* Ru(acac)2(CO)2 adsorbed on Ru(0001) precovered with 12.6 Si per nm², 1.59 nm² cell, acac: acetylacetonate: RPBE//rev-vdW-DF2 (remark: the same calculation in rev-vdW-DF2 missed its lab check on clean surfaces; the surface itself rearranges; an adsorbed state may be short-lived; the layer has a lower arrangement that the search missed; the search may have missed a lower arrangement of the layer; it binds differently on the clean surface) change in adsorbate binding energy from the clean surface (positive = weakened, negative = strengthened) -0.14 eV
* adsorbed HCl on Mo(110) with preadsorbed Cl at 8.9 atoms/nm², supercell area of 1.12 nm²: r2SCAN+rVV10//rev-vdW-DF2 (remark: the same calculation in rev-vdW-DF2 missed its lab check on clean surfaces; an adsorbed state may be short-lived; it binds differently on the clean surface) change in adsorbate binding energy from the clean surface (positive = weakened, negative = strengthened) 0.22 eV